First-principles data

Compound & Symmetry & Functional & Result \\
\hline
La6BiSb2As3 & C2/m & r²SCAN+rVV10 & states at the Fermi level per eV per atom of its element (La 5d) 0.064; states at the Fermi level per eV per atom of its element (La 4f) 0.015; states at the Fermi level per eV per atom of its element (Bi 6s) 0.00; states at the Fermi level per eV per atom of its element (Bi 6p) 0.10; states at the Fermi level per eV per atom of its element (Sb 5s) 0.00; states at the Fermi level per eV per atom of its element (Sb 5p) 0.065 \\
ZrCu$_9$In$_2$ & R$\bar{3}$m, No. 166 & r2SCAN meta-GGA & states at the Fermi level per eV per atom of its element (Zr 4d) 1.67; states at the Fermi level per eV per atom of its element (Cu 3d) 0.14; states at the Fermi level per eV per atom of its element (In 5s) 0.053; states at the Fermi level per eV per atom of its element (In 5p) 0.49 \\
Sc$_{12}$NbC$_7$ & R$\bar{3}$, No. 148 & r2SCAN meta-GGA & states at the Fermi level per eV per atom of its element (Sc 3d) 0.63; states at the Fermi level per eV per atom of its element (Nb 4d) 0.75; states at the Fermi level per eV per atom of its element (C 2p) 0.082 \\
Sc4SnSbN & Cmcm & r2SCAN meta-GGA & states at the Fermi level per eV per atom of its element (Sc 3d) 0.71; states at the Fermi level per eV per atom of its element (Sn 5s) 0.006; states at the Fermi level per eV per atom of its element (Sn 5p) 0.11; states at the Fermi level per eV per atom of its element (Sb 5s) 0.006; states at the Fermi level per eV per atom of its element (Sb 5p) 0.064; states at the Fermi level per eV per atom of its element (N 2p) 0.031 \\
AuRhTe4 & C2/m & r²SCAN+rVV10 & states at the Fermi level per eV per atom of its element (Au 5d) 0.10; states at the Fermi level per eV per atom of its element (Rh 4d) 0.23; states at the Fermi level per eV per atom of its element (Te 5s) 0.019; states at the Fermi level per eV per atom of its element (Te 5p) 0.36 \\
Ca$_3$LaIr$_8$ & P3m1, No. 156 & r2SCAN meta-GGA & states at the Fermi level per eV per atom of its element (Ca 3d) 0.14; states at the Fermi level per eV per atom of its element (La 5d) 0.27; states at the Fermi level per eV per atom of its element (La 4f) 0.049; states at the Fermi level per eV per atom of its element (Ir 5d) 0.72 \\
Zr$_2$FeIr$_2$CuAl$_2$ & P$\bar{4}$m2, No. 115 & r2SCAN meta-GGA & states at the Fermi level per eV per atom of its element (Zr 4d) 0.38; states at the Fermi level per eV per atom of its element (Fe 3d) 1.42; states at the Fermi level per eV per atom of its element (Ir 5d) 0.42; states at the Fermi level per eV per atom of its element (Cu 3d) 0.15; states at the Fermi level per eV per atom of its element (Al 3p) 0.31 \\
LaAg$_2$ & Imma, No. 74 & r2SCAN meta-GGA & states at the Fermi level per eV per atom of its element (La 5d) 1.44; states at the Fermi level per eV per atom of its element (La 4f) 0.16; states at the Fermi level per eV per atom of its element (Ag 4d) 0.043 \\
Ca$_3$La$_2$Au$_2$ & C2/m, No. 12 & r2SCAN meta-GGA & states at the Fermi level per eV per atom of its element (Ca 3d) 0.44; states at the Fermi level per eV per atom of its element (La 5d) 1.19; states at the Fermi level per eV per atom of its element (La 4f) 0.091; states at the Fermi level per eV per atom of its element (Au 5d) 0.039 \\
Ba$_8$Pt$_2$AuIn & P2/m, No. 10 & r2SCAN meta-GGA & states at the Fermi level per eV per atom of its element (Ba 5d) 0.75; states at the Fermi level per eV per atom of its element (Pt 5d) 0.040; states at the Fermi level per eV per atom of its element (Au 5d) 0.024; states at the Fermi level per eV per atom of its element (In 5s) 0.072; states at the Fermi level per eV per atom of its element (In 5p) 1.28 \\
TiPd$_6$Cu$_5$ & Cmmm, No. 65 & r2SCAN meta-GGA & states at the Fermi level per eV per atom of its element (Ti 3d) 0.66; states at the Fermi level per eV per atom of its element (Pd 4d) 0.18; states at the Fermi level per eV per atom of its element (Cu 3d) 0.13 \\
Ba$_3$Pd$_8$Ag & R3m, No. 160 & r2SCAN meta-GGA & states at the Fermi level per eV per atom of its element (Ba 5d) 0.17; states at the Fermi level per eV per atom of its element (Pd 4d) 0.58; states at the Fermi level per eV per atom of its element (Ag 4d) 0.013 \\
Ag$_3$Bi$_2$SnSe$_6$ & C2/m, No. 12 & r2SCAN meta-GGA & states at the Fermi level per eV per atom of its element (Ag 4d) 0.063; states at the Fermi level per eV per atom of its element (Bi 6s) 0.024; states at the Fermi level per eV per atom of its element (Bi 6p) 0.050; states at the Fermi level per eV per atom of its element (Sn 5s) 0.40; states at the Fermi level per eV per atom of its element (Sn 5p) 0.035; states at the Fermi level per eV per atom of its element (Se 4p) 0.23 \\
LaPd4In2Sn & R-3m & r2SCAN meta-GGA & states at the Fermi level per eV per atom of its element (Sn 5p) 0.38 \\
MnPtAu$_2$ & P4/mmm, No. 123 & r2SCAN meta-GGA & states at the Fermi level per eV per atom of its element (Mn 3d) 0.096; states at the Fermi level per eV per atom of its element (Pt 5d) 0.087; states at the Fermi level per eV per atom of its element (Au 5d) 0.066 \\
LaMn$_6$GaGe$_5$ & Amm2, No. 38 & r2SCAN meta-GGA & states at the Fermi level per eV per atom of its element (La 5d) 0.40; states at the Fermi level per eV per atom of its element (La 4f) 0.056; states at the Fermi level per eV per atom of its element (Mn 3d) 0.43; states at the Fermi level per eV per atom of its element (Ga 4s) 0.040; states at the Fermi level per eV per atom of its element (Ga 4p) 0.14; states at the Fermi level per eV per atom of its element (Ge 4s) 0.020 \\